First-principles data

With rev-vdW-DF2, we obtain for the reaction MoBr4* + SiCl3* → MoBr3* + SiBrCl3* on the Si-terminated Mo5Si3(110) surface (remark: this method missed its lab check; the path's real top is probably higher; only an estimate, as no saddle converged) an activation barrier from the separately adsorbed reactants of 0.98 eV.

Calculations on the reaction N2H4* + F* → NH2NH* + HF* on Rh(111) precovered with 9.9 F per nm² (surface cell area 1.01 nm²) with r²SCAN+rVV10//rev-vdW-DF2 (remark: the same calculation in rev-vdW-DF2 missed its lab check on clean surfaces' barriers; the slab's lower magnetic state isn't used) yield an activation barrier from the separately adsorbed reactants of 0.70 eV.

Calculations on the reaction Al(CH3)3Cl* + TiCl3* → Al(CH3)2Cl* + Ti(CH3)Cl3* on Al-terminated Al3Ti(110) with rev-vdW-DF2 (remark: this method missed its lab check; the path's real top is probably higher; only an estimate, as no saddle converged; the top lies below the separated reactants or products) yield an activation barrier from the separately adsorbed reactants of -0.03 eV.

Calculations on the reaction Ir(EtCp)(cod)* + O* → Ir(cod)* + cyclo[C(CH2CH3)(O)CHCHCHCH]* on Ir(100) (cod: 1,5-cyclooctadiene) with r²SCAN+rVV10//rev-vdW-DF2 (remark: the same calculation in rev-vdW-DF2 missed its lab check; the path may rise further; only an estimate, as no saddle converged) yield an activation barrier from the separately adsorbed reactants of 0.37 eV.

With optB88-vdW//rev-vdW-DF2, we obtain for Ni(tmeda)Cl2* + AlH(CH3)2* → Ni(tmeda)Cl* + AlH(CH3)2Cl* on Ni2Al3(10-11) (Al-terminated) (tmeda: tetramethylethylenediamine) (remark: the same calculation in rev-vdW-DF2 missed its lab check; a lower path, on which other bonds change too, may exist; a much lower path may exist) an activation barrier from the separately adsorbed reactants of 1.31 eV.

With r²SCAN+rVV10//rev-vdW-DF2, we obtain for the reaction SiH4* + Br* → SiH3* + HBr* on Si-terminated Mo3Si(110) precovered with 7.4 Br per nm² (surface cell area 1.35 nm²) (remark: the same calculation in rev-vdW-DF2 missed its lab check on clean surfaces' barriers; the barrier may be too high, as the path starts above the reactants' lowest state; the layer rearranges into a higher form than its reference, and a lower one may exist; only an estimate, as no saddle converged) an activation barrier from the separately adsorbed reactants of 3.53 eV.

With RPBE//rev-vdW-DF2, we obtain for the reaction Cu(P(CH3)3)(Cp)* + H* → Cu(P(CH3)3)* + CpH* on Cu(111) (remark: only an estimate, as no saddle converged) an activation barrier from the separately adsorbed reactants of 0.68 eV.

With r²SCAN+rVV10//rev-vdW-DF2, we obtain for the elementary step Si3H8* + I* → SiH3SiH2SiH2* + HI* on hexagonal MoSi2(10-11) with Si termination (remark: the same calculation in rev-vdW-DF2 missed its lab check; the surface itself rearranges; the barrier may be too low, as DFT didn't follow the whole path) an activation barrier from the separately adsorbed reactants of 1.30 eV.